Simulation summary

NiRu [R3̄m, #166], point defect Pt_{Ni}, site fraction 1/16 | DFT-LDA | D(E) averaged from about 0.4 eV below to about 0.4 eV above EF: 1.498 states/eV per atom
Hf3ZrNb4N8 [P-6m2], neutral Hf-on-Nb antisite (site 2 of 2), 32-atom cell | r2SCAN+SOC | D(E) averaged from about 0.4 eV below to about 0.4 eV above EF: 0.350 states/eV per atom
AuPdPt₂ [Pmm2, #25] | GGA-PBEsol (remark: doubtful: the average over energy may be far from the value at the Fermi level itself, and can even change the other way) | D(E) averaged from about 0.4 eV below to about 0.4 eV above EF: 1.220 states/eV per atom
ordered Hf₀.₅Zr₀.₅N [P4/mmm, #123], point defect C_{N} (next to 2 Hf and 4 Zr), site fraction 1/16 | GGA-PBE | D(E) averaged from about 0.4 eV below to about 0.4 eV above EF: 0.296 states/eV per atom
ordered SnS₁.₅Te₀.₅ [P3m1, #156] | r2SCAN+D3(BJ) | D(E) averaged from about 0.4 eV below to about 0.4 eV above EF: 0.195 states/eV per atom
moncheite (platinum ditelluride), point defect I_{Te}, site fraction 1/18 | GGA-PBE (remark: doubtful: the average over energy may be far from the value at the Fermi level itself, and can even change the other way) | D(E) averaged from about 0.4 eV below to about 0.4 eV above EF: 0.394 states/eV per atom
AuPd [R3̄m, #166], point defect Ag_{Au}, biaxially strained by +0.8% in the (0001) plane ({111} in cubic notation), 25% replaced by silver | r²SCAN (remark: doubtful) | D(E) averaged from about 0.4 eV below to about 0.4 eV above EF: 0.520 states/eV per atom
FeLaSi [P4/nmm, #129], point defect Va_{Si} (q = 0), 24-site supercell | GGA-PBE | D(E) averaged from about 0.4 eV below to about 0.4 eV above EF: 1.080 states/eV per atom | spin polarisation near the Fermi level: -4.98 % | total spin magnetic moment of the cell: 0.473 Bohr magnetons | maximum local spin moment: 0.149 Bohr magnetons
LiCa2Tl [Fm-3m] | GGA-PBE | D(E) averaged from about 0.4 eV below to about 0.4 eV above EF: 0.523 states/eV per atom
TlY₃P₄ [Pm3̄m, #221] | DFT-LDA | D(E) averaged from about 0.4 eV below to about 0.4 eV above EF: 0.297 states/eV per atom
Rh [Fm-3m], Au substituting for Rh, 1 in 27 | GGA-PBEsol | D(E) averaged from about 0.4 eV below to about 0.4 eV above EF: 1.394 states/eV per atom
cubic antiperovskite MgCNi₃, point defect B_{C}, site fraction 1/8 | r²SCAN (remark: doubtful) | D(E) averaged from about 0.4 eV below to about 0.4 eV above EF: 0.643 states/eV per atom
Ta₃W₂ [Fmmm, #69] | GGA-PBEsol | D(E) averaged from about 0.4 eV below to about 0.4 eV above EF: 0.855 states/eV per atom
Y4In3Cu [Im-3m] | GGA-PBEsol | D(E) averaged from about 0.4 eV below to about 0.4 eV above EF: 0.730 states/eV per atom | isotropic shear modulus μ (Hill approximation): 31.71 GPa | isotropic Young's modulus in the Voigt–Reuss–Hill (VRH) scheme: 82.34 GPa | mixing energy relative to YCu and YIn in the Pm3̄m structure: 38.96 meV atom⁻¹ | isotropic Poisson ratio (VRH): 0.298 | polycrystalline longitudinal sound velocity: 4.126 km/s
NbAsP [C2/m, #12], point defect Cl_{P}, site fraction 1/12 | GGA-PBEsol | D(E) averaged from about 0.4 eV below to about 0.4 eV above EF: 0.232 states/eV per atom
GeSb2Se4 [R-3m], neutral Ge-on-Se antisite (next to 3 Ge and 3 Se), 28-atom cell | GGA-PBEsol | D(E) averaged from about 0.4 eV below to about 0.4 eV above EF: 0.381 states/eV per atom
CsTe2O6 [R-3m], Se substituting for Te (site 1 of 2), 1 in 8 | GGA-PBEsol | D(E) averaged from about 0.4 eV below to about 0.4 eV above EF: 0.027 states/eV per atom
ordered Hf₀.₂₅Zr₀.₂₅Ti₀.₅N [R3̄m, #166] | GGA-PBE | D(E) averaged from about 0.4 eV below to about 0.4 eV above EF: 0.395 states/eV per atom
B2 FeCo [Pm3̄m, #221], point defect Va_{Fe} (q = 0), 32-site supercell | GGA-PBEsol | D(E) averaged from about 0.4 eV below to about 0.4 eV above EF: 0.633 states/eV per atom | spin polarisation near the Fermi level: -49.21 % | total spin magnetic moment of the cell: 68.94 Bohr magnetons | maximum local spin moment: 2.779 Bohr magnetons
W₃TaSe₈ [Pmm2, #25], point defect Va_{Se} (q = 0) (site 4 of 4), 24-site supercell | PBE+D3(BJ) (remark: doubtful) | D(E) averaged from about 0.4 eV below to about 0.4 eV above EF: 0.310 states/eV per atom
C15 Al₂Ca [Fd3̄m, #227], point defect La_{Ca}, dopant: La, 25% | PBE+D4 | D(E) averaged from about 0.4 eV below to about 0.4 eV above EF: 0.515 states/eV per atom
NiCo₁₀Fe₃ [P3m1, #156] | GGA-PBEsol | D(E) averaged from about 0.4 eV below to about 0.4 eV above EF: 1.204 states/eV per atom | spin polarisation near the Fermi level: -31.36 % | maximum local spin moment: 2.130 Bohr magnetons
Ti₂W₃SiC₆ [P6̄2m, #189] | rSCAN | D(E) averaged from about 0.4 eV below to about 0.4 eV above EF: 0.363 states/eV per atom
Ti3NbCo8 [P-4m2] | GGA-PBEsol | D(E) averaged from about 0.4 eV below to about 0.4 eV above EF: 1.419 states/eV per atom
WReO6 [Pmma], As substituting for O (site 1 of 5), 4.17% As | GGA-PBEsol | D(E) averaged from about 0.4 eV below to about 0.4 eV above EF: 0.214 states/eV per atom
Nb6SiC2N3 [Amm2] | r2SCAN+rVV10 | D(E) averaged from about 0.4 eV below to about 0.4 eV above EF: 0.482 states/eV per atom
C15 TiCo2 [Fd-3m], Mn substituting for Ti, 1 in 8 | GGA-PBEsol (remark: doubtful: the average over energy may be far from the value at the Fermi level itself, and can even change the other way) | D(E) averaged from about 0.4 eV below to about 0.4 eV above EF: 1.385 states/eV per atom
NiFeB₂ [Amm2, #38], point defect Va_{B} (q = 0) (site 1 of 2), 24-site supercell | r²SCAN | D(E) averaged from about 0.4 eV below to about 0.4 eV above EF: 0.405 states/eV per atom | spin polarisation near the Fermi level: -7.68 % | total spin magnetic moment of the cell: 6.575 Bohr magnetons | maximum local spin moment: 1.282 Bohr magnetons
Si₄CGe₃ [R3m, #160], point defect Ge_{Si} (q = 0) (site 3 of 4), 32-site supercell | GGA-PBEsol | D(E) averaged from about 0.4 eV below to about 0.4 eV above EF: 0.115 states/eV per atom
V6GaSi [Pm-3], Ge substituting for Ga, 1 in 4 | SCAN (remark: doubtful) | D(E) averaged from about 0.4 eV below to about 0.4 eV above EF: 1.177 states/eV per atom
Pb₃La₅ [P6₃/mcm, #193], point defect Cd_{Pb}, dopant: Cd, 8.33% | r²SCAN | D(E) averaged from about 0.4 eV below to about 0.4 eV above EF: 0.948 states/eV per atom
Al₄HfBa [F4̄3m, #216], point defect Ta_{Hf}, site fraction 1/4 | r²SCAN | D(E) averaged from about 0.4 eV below to about 0.4 eV above EF: 0.542 states/eV per atom